Calculated properties

Sb3O7F (Cmmm) by r²SCAN → energy above the convex hull 39 meV atom⁻¹, cohesive energy 4.07 eV/atom, density 6.30 g cm⁻³, energy of formation including the spin-orbit interaction -1.478 eV/atom